MgSiF₆ in P312, #149 / r2SCAN0 / computed least direct gap: 11.94 eV / density: 2.68 g/cm³ / energy above competing phases: 107 meV/atom
MnFeP₂O₇ in Pc, #7 / r2SCAN+U / computed band gap: 3.30 eV
ordered MoTe₁.₅S₀.₅ in P1̄, #2 / r2SCAN+D4 / formation energy: -0.46 eV/atom
MgO₃(O₂) in Pmm2, #25 / r2SCAN meta-GGA / computed band gap: 0.00 eV
magnesium beryllium oxide (MgBe₃O₄) in Pmn2₁, #31 / r2SCAN meta-GGA / net magnetic moment: 0.00 μB/atom
VMn2Ru4Sn in P4/mmm / r2SCAN meta-GGA / net magnetic moment: 0.00 μB/atom
CuBr in Cmcm / r2SCAN+D4 / density: 5.61 g/cm³ / energy above competing phases: 109 meV/atom; vs measured: CuBr (F-43m): density 5.1 g/cm³
ScHfBr₄F₂ in P1̄, #2 / r2SCAN+rVV10 / density: 4.91 g/cm³ / energy above competing phases: 25 meV/atom / cohesive energy: 4.82 eV/atom
V₄GeSiC₂ in P6̄m2, #187 / r2SCAN meta-GGA / shear modulus: 119 GPa / Young's modulus: 300 GPa
uranium copper silicide (UCu₂Si₂) in I4/mmm, #139 / GGA-PBE / formation energy: -0.32 eV/atom
intermetallic ErMg₂ in P6₃/mmc, #194 / GGA-PBE / bulk modulus: 44 GPa
RbAuSi4As4 in P2/m / r2SCAN+rVV10 / shear modulus: 15 GPa / Young's modulus: 39 GPa
Lu3Ru9Ga2B4 in P6/mmm / r2SCAN meta-GGA / largest atomic moment: 0.39 μB / magnetisation: 0.16 T / size of the spin polarisation at Fermi level: 23 % / lead of parallel spins over the best other order: 0.0 meV per magnetic atom
Sr₂Mn₄SbP₃ in P4mm, #99 / r2SCAN+rVV10 / largest atomic moment: 3.70 μB / magnetisation: 0.00 T / lead of parallel spins over the best other order: -409 meV per magnetic atom
Mg₃SiSe₄Br₂ in Pnma, #62 / r2SCAN meta-GGA / volume: 24.3 Å³/atom
potassium chromium sulfide (KCr₅S₈) in C2/m, #12 / GGA-PBE / net magnetic moment: 0.21 μB/atom
Ba(BF₄)₂ in C2/m, #12 / GGA-PBE / density: 3.48 g/cm³ / energy above competing phases: -129 meV/atom / cohesive energy: 5.39 eV/atom
Cs₂CuSbCl₆ in Fm3̄m, #225 / HSEsol / computed least direct gap: 2.88 eV / computed band gap with spin-orbit coupling: 1.63 eV / density: 4.03 g/cm³ / energy above competing phases: 26 meV/atom; vs measured: Cs2CuSbCl6 (double perovskite, Fm-3m): optical gap 1.5 eV (film, 298 K, direct, UV-Vis Tauc plot)
Ge(SeO₃)₂ in P2₁/c, #14 / GGA-PBE / density: 4.31 g/cm³ / energy above competing phases: 39 meV/atom / cohesive energy: 4.07 eV/atom; vs measured: density 4.336 g/cm³ (α, monoclinic, single crystal, X-ray density from lattice parameters)
La2MgBi2 in P4/mbm / r2SCAN meta-GGA / net magnetic moment: 0.00 μB/atom
zinc chromium sulfide (ZnCrS₂) in I2₁2₁2₁, #24 / r2SCAN+rVV10 / density: 3.80 g/cm³ / energy above competing phases: 182 meV/atom / cohesive energy: 3.67 eV/atom / states at Fermi level: 0.12 per eV per atom
Bi₂Sn₂Te₂S₃ in P3̄m1, #164 / r2SCAN+rVV10 / volume: 28.4 Å³/atom
RbV2OTe2 in P4/mmm / r2SCAN meta-GGA / largest atomic moment: 1.67 μB / magnetisation: 0.00 T / size of the spin polarisation at Fermi level: 0.0 % / lead of parallel spins over the best other order: -184 meV per magnetic atom
yttrium copper germanide (YCuGe) in P6₃/mmc, #194, spin polarization neglected / r2SCAN meta-GGA / bulk modulus: 96 GPa